Computed values

With r2SCAN+rVV10, we obtain for lead strontium sulfide (Pb$_{2}$SrS$_{3}$) (Immm) a reciprocal of the direction-averaged inverse hole effective mass of 0.274 mₑ.